DFT results

Q: What does HSE06 ΔSCF on r²SCAN+rVV10 geometries give for a surface O atom (bonded to 2 Zr, and to Hf of the adsorbate; 0.7 Å below the adsorbate-free surface's top heavy atom) beside the adsorbed product of the step O-H* + HfCl4 → O-HfCl3* + HCl on hydroxylated monoclinic ZrO2(001) surface (7.5 bridging OH/nm²) (at a coverage of 0.93/nm²) (remark: its lab check passed, but had no case like this; the product may have lower forms)?
A: The BE(O 1s) relative to E_vac of the surface prior to adsorption (single-line experimental calibration) is 534.83 eV and the O 1s chemical shift referenced to the substrate's own O 1s line is -0.22 eV.

Q: What does G0W0@r²SCAN + r²SCAN relaxation energies give for B on Si's site in beta-Si3N4 (space group P63/m) (remark: the host's gap may be too narrow; not converged with the cell's size; not checked against measurements)?
A: The ε(−1/0) − E_v is 0.91 eV.

Task: estimate the optB88-vdW//r²SCAN+rVV10 result for HfCl4 adsorbed on a full inhibitor layer of butylphosphonic acid (bound by BuPO3H2 + OH* → PC4H10O3* + H2O; 0.7 per nm²) on methylated amorphous SiO2 with 2.8 Si-CH3/nm² and 1.4 OH/nm² (model of SiOCH) (simulation cell cross-section 1.45 nm²) (remark: not checked against measurements; one patch of a glass that a learned potential made; the slab may have a lower form).
Answer: E_ads of the molecule (negative = bound) -1.65 eV

Q: What does ωB97M-V//ωB97X-D3(BJ) give for gaseous Ru(O2CH)3 (name: tris(formato)ruthenium)?
A: The Ru 4d component of the MO emptied upon vertical ionization is 88 %, the O 2p component of the MO emptied upon vertical ionization is 7 %, the C 2p component of the MO emptied upon vertical ionization is 5 % and the root-mean-square orbital radius r_rms of the electron removed by vertical ionization is 1.2 Å.

Q: What does r²SCAN ΔSCF on HSE06 geometries give for an O atom (bonded to 2 Al at 1.71 to 1.76 Å with an angle of 128°; 3.6 Å from the defect's centre; 3.6 Å into the amorphous Al2O3 from the interface) at an O vacancy (charge -2; 4.4 Å into the amorphous Al2O3 from the interface) in a stack of non-crystalline Al2O3 layer over a non-crystalline SiO2 underlayer (remark: atoms' shifts narrowly missed their lab check; one small model of the interface; includes a wider rearrangement of the stack)?
A: The O 1s core-level shift with respect to the mean binding energy in the interior of a-Al2O3 without the defect is -2.36 eV.

Task: estimate the HSE06 result for O on N's site next to interstitial F in wurtzite GaN (space group P63mc) (charge +1, spin 1/2, about C1 symmetry, nucleus: N with 3 Ga at 1.89 to 1.95 Å, with the most spin) (remark: this charge is never the stable one).
Answer: smallest-magnitude principal value of the ¹⁴N hyperfine tensor -6.78 MHz, ¹⁴N HFC principal value A_ii (second largest in magnitude) -6.94 MHz, ¹⁴N hyperfine A-tensor eigenvalue with the largest absolute value 111 MHz and part of the ¹⁴N hyperfine constant a_iso due to core-electron spin polarization -40.0 MHz

Q: What does transition-state theory on optB88-vdW//r²SCAN+rVV10 give for the reaction O-H* + MoOCl4 → O-MoOCl3* + HCl on a-Ta2O5 with a surface OH coverage of 4.7 per nm² (1.27 nm² periodic slab, gas held at 10 Pa) (remark: not checked against measurements; one patch of a glass that a learned potential made; other bonds change too; the slab has a lower form)?
A: The Arrhenius activation energy for product desorption into the gas phase at 250 °C is 0.43 eV and the log10 k in s⁻¹ for the product desorption step at 250 °C is 10.9.

Q: What does rev-vdW-DF2//PBE0-D3(BJ) give for the gas-phase reaction AlH2(dmap) → AlH2(CH3N(CH2)CH3) + CH3CHO (dmap: 1-dimethylamino-2-propoxide) (remark: the same calculation in ωB97M-V missed its lab check on main-group barriers; the saddle lies below the separated products)?
A: The ΔH‡(298 K), single step is 224.5 kJ/mol.